AuRh3La2 in R-3m, #166
functional: OFR2
D(E) averaged from about 0.4 eV below to about 0.4 eV above EF: 0.669 states/eV per atom